DFT results

At the r2SCAN+SOC level, Sr3SeTeS (C2/m) (remark: doubtful: it includes the strain energy of another functional's geometry) shows a mixing energy relative to Sr3SeTe2 and Sr3SeS2 in the P-3m1 structure of 39.91 meV/atom.